BiZnAsBr2 [Pm] by r²SCAN+D4 (remark: or more) -> m_h* along the heaviest direction 50 m0
NaCrSe2 [R-3m] by r2SCAN -> m_h* along the heaviest direction 7.14 m0, vertical energy spacing from the valence band edge to the next band below 0.00 eV, minimum interband spacing to the next-higher band over near-edge electron states 0.83 eV, smallest separation ΔE_min to the next band for near-edge hole states 0.00 eV
Sr2GaTaO6 [I4/m] by r²SCAN+rVV10 -> m_h* along the heaviest direction 2.70 m0, vertical energy spacing from the valence band edge to the next band below 0.00 eV, minimum interband spacing to the next-higher band over near-edge electron states 0.00 eV, smallest separation ΔE_min to the next band for near-edge hole states 0.00 eV, abs(E_c↑ − E_c↓) 0.00 eV, magnitude of the exchange splitting of the valence band edge 0.00 eV
tetragonal TlInSe2 [I4/mcm] by r²SCAN+rVV10 -> m_h* along the heaviest direction 1.64 m0, vertical energy spacing from the valence band edge to the next band below 0.98 eV, minimum interband spacing to the next-higher band over near-edge electron states 1.43 eV, smallest separation ΔE_min to the next band for near-edge hole states 0.93 eV, abs(E_c↑ − E_c↓) 0.00 eV, magnitude of the exchange splitting of the valence band edge 0.00 eV